GaNbTi (11-20) surface (space group P63/mmc, hexagonal), slab: large / RPBE / adsorption energy of Cl by RPBE -2.32 eV
La2Zn17 (space group R-3m, rhombohedral) / RPBE / adsorption energy of Cl by RPBE -1.69 eV
Ni5B3 (space group I4/mcm), (102) surface / RPBE / adsorption energy of Cl by RPBE -0.882 eV
FeRhAl2 (space group P4/mmm), (111) surface / RPBE / adsorption energy of Cl by RPBE -0.851 eV
AlC2TaTi2 (0001) surface (space group P63/mmc, hexagonal) / RPBE / adsorption energy of Cl by RPBE -2.742 eV
TmCo6Si4 (space group P-6m2), (0001) surface, slab: large / RPBE / adsorption energy of Cl by RPBE -2.004 eV
MgCu4Sn (space group F-43m), (110) surface / RPBE / adsorption energy of Cl by RPBE -1.27 eV / adsorption energy of OH by RPBE -0.53 eV / adsorption energy of Cl less that of OH by RPBE -0.74 eV
LaCu4Al2 (space group I4/mmm) / RPBE / adsorption energy of Cl by RPBE -1.748 eV